Formula; Space group; Method; Volume [Å³/atom]
TaWRu3; No. 63; HSE; 15.1